Calculated properties

Calculations on TaMn2Si in Fm-3m, No. 225 with DFT (PBEsol) yield a bulk modulus B0 of 260 GPa. With r2SCAN+SOC, we obtain for a (100)-oriented LaRu2GeN surface in Cmcm, No. 63 (thickness t = 7.9 Å) a calculated Eg of 0.00 eV. With r2SCAN0, we obtain for beta-AgAlO2 a calculated largest spacing between adjacent energy levels near the Fermi level of 3.466 eV and a calculated E_LUMO − E_HOMO of 3.466 eV. Experiment gives AgAlO2 (Pna21) a band gap of 2.95 eV (orthorhombic β). Calculations on a (101)-oriented TaRu5Si4 surface in P4/mmm, No. 123 (thickness t = 5.7 Å) with HSE06 hybrid DFT yield an average DOS within approximately ±0.2 eV of the Fermi level of 0.352 states/eV per atom.